First-principles data

crystal  system  theory  remark  local magnetic moment on the Ti atom from Hirshfeld partitioning [Bohr magnetons]  total spin moment of the cell [Bohr magnetons]
one Ti atom on free-standing graphene with a divacancy whose 4 rim atoms are replaced by N and O in turn  at the transition state for passing through  r2SCAN+rVV10  the spin state depends on the k-mesh  1.64  2